First-principles data

MoSi2 (space group I4/mmm), free-standing 3.13 nm thick (001) film, 24 atomic layers, both faces Si-terminated and cut 1.29 Å above the next Mo layer, 300 K, current along [010]
functional: DFT-r2SCAN
remark: not checked against measurements
width-normalised ballistic conductance for a chemical potential shift of -0.2 eV: 7.62 G₀/nm
width-normalised ballistic conductance for a chemical potential shift of -0.1 eV: 6.43 G₀/nm
width-normalised ballistic conductance for a chemical potential shift of +0.1 eV: 7.11 G₀/nm
width-normalised ballistic conductance for a chemical potential shift of +0.2 eV: 7.36 G₀/nm

Rh(CH2CHCHCH2)* → Rh* + CH2CHCHCH2* on the Rh(111) surface
functional: r2SCAN+rVV10//rev-vdW-DF2
remark: this method puts whole depositions too far uphill; the slab's lower magnetic state isn't used
reaction energy with each species adsorbed separately: 0.11 eV

wurtzite AlN containing 8.33 at.% yttrium relative to total cations, stress-free, one quasi-random Al44Y4N48 cell
functional: HSE06 on r2SCAN+rVV10 geometries
remark: this method missed its lab check
computed Eg (counting any defect levels): 4.96 eV

Al2O3 (space group R-3c), corundum-type structure, in tension along [0001], other stresses relaxed
functional: DFT-r2SCAN
d(Al–O) of the most stretched bond at tensile strain ε = 12.5%: 2.054 angstrom

(111)-oriented CoSi2 with a bare surface ending in the atomic planes Si, Co, Si, C atom (in C8H21N2Si; bonded to 3 H and C; one of 6 alike) of reacted SiH2(NHtBu)2 (split into C8H21N2Si (on Co and Si) and H (on Co and Si)), coverage 0.91 per nm²
functional: r2SCAN on r2SCAN+rVV10 geometries
remark: other products may be lower
Q_Bader of C (ground state): 0.00 e
QTAIM charge of C in the presence of the core hole, including the hole's charge: -1.11 e
adsorbate Bader electron gain in the core-hole state (overstates charge transfer): 0.42
initial-state C 1s CLS range over like atoms (max − min): 0.46 eV

a-In–Ga–Zn–O with cation ratio In:Ga:Zn = 1:1:4, In atom (with a share of the trapped electrons; neighbours O at 2.08, 2.11 and 2.12 Å; nearest metal In at 2.76 Å; 3.77 Å from the defect) at interstitial H (charge -1; as a hydroxyl; nearest metals Zn at 2.4 Å, Zn at 2.4 Å, Ga at 3.1 Å, In at 3.4 Å and Ga at 3.4 Å)
functional: LAK on r2SCAN geometries
remark: such values missed their lab check, which had only other elements; a learned potential made the glass; metals trap two of the electrons, and in HSE06 such forms are almost never as stable as charge +1
¹¹⁵In C_Q: -208 MHz
quadrupole asymmetry parameter η: 0.66

clean (111) surface of copper, NH3 adsorbed on a full inhibitor layer of aniline (bound by aniline → C6H6N* + ½ H2; 5.4 per nm²), 1.48 nm² cell
functional: r2SCAN+rVV10
remark: the reference surface relaxed to a lower form
shift in the slab cell's dipole moment caused by adsorption (positive end towards vacuum counted as positive): 0.10 e Å
adsorption-induced work function change: -0.13 eV
zero-point energy (ZPE) contribution to the adsorption energy: 0.16 eV
ΔS_ads (harmonic, 250 °C, 1 bar): -163 J/(mol K)

pristine (110) facet of Ta, ordered monolayer of the phosphonic acid C10H6F17O3P (R-PO(OH)2 → RPO3H* + ½ H2, R = 1H,1H,2H,2H-perfluorodecyl), 2.61 molecules per nm², 1 per cell
functional: rev-vdW-DF2
remark: this kind of calculation missed its lab check
coating thickness t (highest atom of the surface before coating to highest atom of the monolayer, H ignored): 12.5 angstrom

reaction Ta(N(CH3)2)3(NH)* → Ta(HN(CH3)2)(N(CH3)2)2N* on N-terminated ε-TaN(10-11)
functional: harmonic transition-state theory on optB88-vdW//rev-vdW-DF2
remark: the same calculation in rev-vdW-DF2 missed its lab check on barriers
lg(k_fwd/s⁻¹) at 200 °C: -0.5
lg(k_fwd/s⁻¹) at 300 °C: 1.9
lg(k_fwd/s⁻¹) at 400 °C: 3.6
log10(k_−1/s⁻¹), reverse step, T = 300 °C: 4.7

Si(001)(2×1)-H, band of the Ge-H stretch of GeH2 bonded to two Si (the lower in wavenumber of 2 such; one mode per cell) at the reacting site before the step H* + H* → H2(g) (with one atom from each of two neighbouring top atoms that aren't dimerised (SiH-H and GeH-H); each site atom also has an outer H), 2.4 nm² cell
functional: r2SCAN+rVV10
remark: not checked against measurements; this method's intensities are noisy on Si and Ge, and weak ones by twofold or more
IR intensity per cell with the field normal to the surface: 8.1 km/mol

BHOC(CH3)(CHC(CH3)(O)) adsorbed on Ir(211)
functional: RPBE//rev-vdW-DF2
remark: the same calculation in rev-vdW-DF2 missed its lab check
E_f (vs. BH3(g), H2O(g), CH4(g), H2(g)): 3.63 eV

WSi2 (C11b) (433) twin boundary
functional: LAK + Landauer transport
remark: the same calculation in r2SCAN missed its lab check on pure metals' clean boundaries; sensitive to the cell, as the crystal has few channels
specific resistance (resistance × area): 15.7 fΩ m²
average electron reflection coefficient: 67.8 %
specific Landauer conductance (per unit area): 0.04330 ×10¹⁵ S/m²